DFT results

oxygen vacancy near the a-SiO2/a-InGaZnO4 interface (model 2) (3.2 Å into the amorphous InGaZnO4 from interface 1, at a site bonded to 2 Ga + 1 Zn) was studied in TASK (remark: one site in one model; shallow levels aren't counted; a nearby site is lower; a lower state of another sort isn't counted; a lower structure may be missing), where its stable charge state at the VBM of amorphous InGaZnO4 equals 2 e and its thermodynamically stable charge state for EF at the a-InGaZnO4 CBM equals 0.00 e. Within HISS, O_i near the a-Al2O3/a-InGaZnO4 interface (0.8 Å into the amorphous InGaZnO4 from interface 1, bonded to 1 O at charge +2, bonded to 1 Al + 1 Ga + 1 Zn at charge -2) (remark: one site in one model; shallow levels aren't counted; includes a wider rearrangement of the stack; the defect moves or rebonds away from this site) is found to have a stable charge state at the VBM of amorphous InGaZnO4 of 2 e and a thermodynamically stable charge state for EF at the a-InGaZnO4 CBM of -2 e.